When Sr₁₈PdTi₆Ge₂O₃₆ in Fmmm is calculated with r²SCAN, the magnetization M is 0.00 Bohr magnetons per atom.